Calculated properties

Compound	System	Method	Remark	Result
Si–O bond cleavage in SiF<sub>3</sub>-OSi(OH)<sub>3</sub> (a cluster model of SiO<sub>2</sub>) by F⁻ in aqueous solution	2 further explicit waters, etchant at 1 mol/L, associative path	ωB97M-V/C-PCM//B3LYP-D4	this method missed its lab check; the change with temperature is unreliable	log10 of the pseudo-first-order Eyring rate constant per bond in s⁻¹ at 80 °C and 1 mol/L etchant 5.3
aqueous cleavage of the Ti-N bond of Ti(OOH)(OH)2-NHTi(OH)3 (a cluster model of titanium nitride in peroxide) by OH⁻	3 further explicit waters, etchant at 1 mol/L, hydrolysis	PBE0-D3(BJ)/SMD//B3LYP-D4	this method missed its lab check; the change with temperature is unreliable; the metal has fewer neighbors than in many solids, so may react far more easily than its film; the metal may hold too few waters; ωB97M-V's barriers on metals are below measured ones; forms with a further bridge, which can be much lower, were left out	log10 of the pseudo-first-order Eyring rate constant per bond in s⁻¹ at 80 °C and 1 mol/L etchant 11.0
rupture of the Al–O linkage of Al(OH)<sub>2</sub>(H<sub>2</sub>O)-OAl(OH)<sub>2</sub>(H<sub>2</sub>O) (a molecular model of Al<sub>2</sub>O<sub>3</sub>) in water on attack by HO<sub>2</sub>⁻ (whose O–O linkage stays intact)	3 further explicit waters, etchant at 1 mol/L, a path on which the metal first binds the new group	r2SCAN-D4/SMD//B3LYP-D4	this method missed its lab check; the change with temperature is unreliable; the metal has fewer neighbors than in many solids, so may react far more easily than its film; the metal may hold too few waters; ωB97M-V's barriers on metals are below measured ones; forms with a further bridge, which can be much lower, were left out	log10 of the pseudo-first-order Eyring rate constant per bond in s⁻¹ at 80 °C and 1 mol/L etchant 7.1
Si-Si oxidation in SiF<sub>3</sub>-SiH<sub>3</sub> (Si cluster model) by aqueous H<sub>2</sub>O<sub>2</sub> + HF	3 further explicit waters, etchant at 1 mol/L, its parts already together, multistep oxidation	ωB97M-V/C-PCM//B3LYP-D4	this method missed its lab check; the change with temperature is unreliable	log10 of the Eyring rate constant per bond (s⁻¹) at 80 °C and 1 M preassociated etchant 0.1
Si–O bond cleavage in Si(OSiH<sub>3</sub>)(OH)<sub>2</sub>-OSiH<sub>3</sub> (a cluster model of SiO<sub>2</sub>) by F⁻ in aqueous solution	4 further explicit waters, etchant at 1 mol/L, associative path	r2SCAN-D4/SMD//B3LYP-D4	this method missed its lab check; the change with temperature is unreliable	log10 of the pseudo-first-order Eyring rate constant per bond in s⁻¹ at 80 °C and 1 mol/L etchant 3.7
hydrolytic cleavage of the aluminum–arsenic bond of the AlAs model compound Al(OH)<sub>2</sub>(H<sub>2</sub>O)-AsH<sub>2</sub> by H2O in an aqueous medium	3 further explicit waters, in pure water, hydrolysis	ωB97M-V/C-PCM//B3LYP-D4	this method missed its lab check; the change with temperature is unreliable; the metal has fewer neighbors than in many solids, so may react far more easily than its film; the metal may hold too few waters; ωB97M-V's barriers on metals are below measured ones	log10 of the pseudo-first-order Eyring rate constant per bond in s⁻¹ at 80 °C in pure water 6.6; log10 of the pseudo-first-order Eyring rate constant per bond in s⁻¹ at 160 °C in pure water 7.7
acid hydrolysis of the Ge-O bond in Ge(OH)<sub>3</sub>-OH by aqueous H<sub>3</sub>O⁺	3 further explicit waters, etchant at 1 mol/L, associative path	r2SCAN-D4/SMD//B3LYP-D4	this method missed its lab check; the change with temperature is unreliable; probably too high, as the hydronium must stay beside the bond	log10 of the pseudo-first-order Eyring rate constant per bond in s⁻¹ at 80 °C and 1 mol/L etchant 5.7; log10 of the pseudo-first-order Eyring rate constant per bond in s⁻¹ at 160 °C and 1 mol/L etchant 5.1
the aqueous cleavage of the Si-N bond of SiF3-NHSiH3 (a cluster model of silicon nitride) by HF	1 further explicit water, etchant at 1 mol/L, associative path	LC-ωPBE-D3(BJ)/SMD//B3LYP-D4	this method missed its lab check; the change with temperature is unreliable; rough, as its top isn't a saddle; ωB97M-V's Si-N barriers are far below those from measured etch rates	log10 of the pseudo-first-order Eyring rate constant per bond in s⁻¹ at 80 °C and 1 mol/L etchant 4.0